Simulation summary

crystal; space group; case; functional; result
monoclinic KCuGeS₃; C2/c, No. 15; -; r2SCAN meta-GGA; "density 3.32 g/cm³; energy above competing phases 1 meV/atom; cohesive energy 3.68 eV/atom"
orthorhombic RuIr₂; Pnma, No. 62; -; HSE06 hybrid DFT; volume 13.7 Å³/atom
ZrTi4C5; C2/m; -; r2SCAN meta-GGA; phonon-limited resistivity at 300 K along the best direction in r2SCAN, with any correction for spin-orbit coupling 14.18 μΩ cm
tetragonal lanthanum nickel borocarbide; I4/mmm, No. 139; -; r2SCAN meta-GGA; formation energy -0.47 eV/atom
trigonal CsCu₃S₂; P3̄m1, No. 164; temperature: 900, bands: hse06, carriers: holes, doping: 19; strained cells' stresses (r2SCAN); longitudinal modulus, as AMSET was given it 31 GPa
orthorhombic strontium orthosilicate; Pnma, No. 62; -; r2SCAN meta-GGA; "shear modulus 39 GPa; Young's modulus 102 GPa"
cubic LiCaPtSb; F4̄3m, No. 216; -; HSE06 hybrid DFT; calculated band gap 0.00 eV
C14 Laves phase KAu₂; -; -; r2SCAN meta-GGA; net magnetic moment 0.00 μB/atom